First-principles data

We ran r2SCAN+rVV10 on K2Cu2SnTe4 [Ibam] and found that its net magnetic moment μ is 0.00 Bohr magnetons per atom.

When Sr16HgCo7Te8O48 [P-1] is calculated with r2SCAN+U (remark: the magnetic order is undecided), the net magnetic moment μ is 0.04 Bohr magnetons per atom.

When Sr3PbZr4(AsO4)8 [C2] is calculated with DFT-PBEsol, the net magnetic moment μ is 0.00 Bohr magnetons per atom.

We ran r2SCAN+D4 on NbWSeS3 [Pm] and found that its net magnetic moment μ is 0.00 Bohr magnetons per atom.